First-principles data

We ran r2SCAN+rVV10 on SiTe2Y3 (#15) and found that its Te 5p orbital occupancy per atom is 4.5 and its occupied Te 5p band centre relative to EF is -4.18 eV.